First-principles data

orthorhombic PbCaSr (No. 62), 300 K
functional: r2SCAN
single-grain lattice thermal conductivity κl (a axis, 100 nm grain): 0.95 W/m·K
phonon thermal conductivity in the b direction inside one 100 nm grain: 1.2 W/m·K
intragranular κ_lat along the c axis (grain size 100 nm): 0.97 W/m·K

orthorhombic Cr2PdO6 (No. 58), 300 K
functional: r²SCAN+U
single-grain lattice thermal conductivity κl (a axis, 100 nm grain): 9.0 W/m·K
phonon thermal conductivity in the b direction inside one 100 nm grain: 19 W/m·K
intragranular κ_lat along the c axis (grain size 100 nm): 16 W/m·K